Computed values

crystal	case	theory	remark	result
amorphous SiO₂ with 4.1 OH/nm²	reaction O-H* + Hf(NMe2)4 → O-Hf(NMe2)3* + HNMe2 (Hf(NMe2)4 = tetrakis(dimethylamido)hafnium) at a full inhibitor layer of (3-aminopropyl)triethoxysilane (bound by APTES + H* → SiC7H18NO2* + C2H6O; 1.4 per nm²), surface cell area 1.45 nm², p = 10 Pa	transition-state theory on rev-vdW-DF2//r²SCAN+rVV10	not checked against measurements; from a constrained structure, not a true saddle; one patch of a glass that a learned potential made; the slab has a lower form; with estimated vibrations	kB T² d ln k/dT for the reaction from the adsorbed state at 250 °C 0.54 eV; log10 k_fwd (k_fwd in s⁻¹, adsorbed reactant) at 250 °C 7.4; log10 of the backward rate constant (s⁻¹) at 250 °C 10.6; log10 of the probability of reaction per gas-surface collision at 250 °C -7.0
amorphous Si3N4 with 4.3 NH2 and 4.3 NH per nm²	reaction N-H* + MoO2Cl2 → N-MoO2Cl* + HCl at a full inhibitor layer of pivalic acid (bound by tBuCOOH + NH2* → C5H9O2* + NH3; 3.4 per nm²), less one molecule per cell,, 1.16 nm² cell, gas at 10 Pa	transition-state theory on optB88-vdW//r²SCAN+rVV10	not checked against measurements; its edge-sharing tetrahedra may be unusually reactive; one patch of a glass that a learned potential made; the slab has a lower form; with estimated vibrations	kB T² d ln k/dT for the reaction from the adsorbed state at 400 °C 1.44 eV; log10 k_fwd (k_fwd in s⁻¹, adsorbed reactant) at 400 °C 2.5; log10 of the backward rate constant (s⁻¹) at 400 °C 11.4; log10 of the probability of reaction per gas-surface collision at 400 °C -8.3
bare tungsten(110)	reaction Zr(NMe2)4 → C8H23N4Zr* + H* (by C-H scission; Zr(NMe2)4 = tetrakis(dimethylamido)zirconium) at a full inhibitor layer of bis(dimethylamino)dimethylsilane (bound by SiMe2(NMe2)2 → SiC4H12N* + C2H6N*; 1.3 per nm²), surface cell area 1.48 nm², p = 10 Pa	transition-state theory on rev-vdW-DF2//r²SCAN+rVV10	not checked against measurements; with estimated vibrations	kB T² d ln k/dT for the reaction from the adsorbed state at 250 °C 1.39 eV; log10 k_fwd (k_fwd in s⁻¹, adsorbed reactant) at 250 °C -5.5; log10 of the probability of reaction per gas-surface collision at 250 °C -19.1
clean (100) surface of TiN	reaction Ru(EtCp)2 → C14H17Ru* + H* (by C-H scission, on the surface's metal atoms; Ru(EtCp)2 = bis(ethylcyclopentadienyl)ruthenium) at a full inhibitor layer of trimethoxy(propyl)silane (bound by Si(nPr)(OMe)3 → SiC5H13O2* + CH3O*; 1.7 per nm²), less one molecule per cell,, surface cell area 1.78 nm², p = 10 Pa	transition-state theory on rev-vdW-DF2//r²SCAN+rVV10	not checked against measurements; a higher saddle may lie on the way; from a constrained structure, not a true saddle; its electronic state is in doubt; other bonds change too; with estimated vibrations	kB T² d ln k/dT for the reaction from the adsorbed state at 250 °C 1.04 eV; log10 k_fwd (k_fwd in s⁻¹, adsorbed reactant) at 250 °C 3.5; log10 of the probability of reaction per gas-surface collision at 250 °C -7.9
bare ruthenium(0001)	reaction Ru(EtCp)(NC4H4) → C11H12NRu* + H* (by C-H scission; Ru(EtCp)(NC4H4) = (ethylcyclopentadienyl)(pyrrolyl)ruthenium) at a full inhibitor layer of bis(dimethylamino)dimethylsilane (bound by SiMe2(NMe2)2 → SiC6H17N2* + ½ H2; 1.9 per nm²), surface cell area 1.57 nm², p = 10 Pa	transition-state theory on optB88-vdW//r²SCAN+rVV10	not checked against measurements; an unconfirmed saddle; with estimated vibrations	kB T² d ln k/dT for the reaction from the adsorbed state at 250 °C 1.46 eV; log10 k_fwd (k_fwd in s⁻¹, adsorbed reactant) at 250 °C -1.5; log10 of the backward rate constant (s⁻¹) at 250 °C 8.5; log10 of the probability of reaction per gas-surface collision at 250 °C -11.9
bare Cu(111)	reaction RuO4 → RuO3* + O* at a full inhibitor layer of ethanol (bound by EtOH → C2H5O* + ½ H2; 4.7 per nm²), less one molecule per cell,, 1.48 nm² cell, gas at 10 Pa	transition-state theory on optB88-vdW//r²SCAN+rVV10	not checked against measurements; an unconfirmed saddle; its electronic state is in doubt; the inhibitors move aside, over an unknown barrier; with estimated vibrations	kB T² d ln k/dT for the reaction from the adsorbed state at 250 °C 0.58 eV; log10 k_fwd (k_fwd in s⁻¹, adsorbed reactant) at 250 °C 7.6; log10 of the backward rate constant (s⁻¹) at 250 °C 9.6; log₁₀ of the forward reaction rate per surface site (s⁻¹) at 250 °C, back reaction ignored 4.3
amorphous HfO₂ with 6.7 OH/nm²	reaction O-H* + HfI4 → O-HfI3* + HI at a full inhibitor layer of bis(dimethylamino)dimethylsilane (bound by SiMe2(NMe2)2 + H* → SiC4H12N* + C2H7N; 1.7 per nm²), less one molecule per cell,, surface cell area 1.19 nm², p = 10 Pa	transition-state theory on rev-vdW-DF2//r²SCAN+rVV10	not checked against measurements; from a constrained structure, not a true saddle; one patch of a glass that a learned potential made; the top may be a constrained point on the way into the layer; with estimated vibrations	kB T² d ln k/dT for the reaction from the adsorbed state at 250 °C 0.30 eV; log10 k_fwd (k_fwd in s⁻¹, adsorbed reactant) at 250 °C 10.6; log10 of the probability of reaction per gas-surface collision at 250 °C 0.0
amorphous Al₂O₃ with 7.2 OH/nm²	reaction O-H* + AlMe2(OiPr) → O-AlMe(OiPr)* + CH4 (AlMe2(OiPr) = isopropoxodimethylaluminium) at a full inhibitor layer of acetylacetone (enol) (bound by Hacac + OH* → C5H7O2* + H2O; 3.6 per nm²), surface cell area 1.11 nm², p = 10 Pa	transition-state theory on r²SCAN+rVV10	not checked against measurements; one patch of a glass that a learned potential made; the slab has a lower form; with estimated vibrations	kB T² d ln k/dT for the reaction from the adsorbed state at 250 °C 1.66 eV; log10(A / s⁻¹) for the reaction from the adsorbed state at 250 °C 13.1; log10 k_fwd (k_fwd in s⁻¹, adsorbed reactant) at 250 °C -3.0; log10 of the backward rate constant (s⁻¹) at 250 °C -5.4; log10 of the probability of reaction per gas-surface collision at 250 °C -9.2